{"formula": "sapphire (alumina)", "case": "Fe_i, 1 × 10^20 defects per cm^3, each with charge +1 and 3 unpaired electrons, no scattering by free carriers, mean over crystal directions", "xc": "r2SCAN + T-matrix and Boltzmann transport", "remark": "this method missed its lab check on dopants that give free carriers; the defect's scattering is probably a little low; leaves out scattering by the defect's spin or reorientation", "lattice thermal conductivity at 300 K with defect scattering from force-constant changes only (defect mass neglected) [W/mK]": 29.3}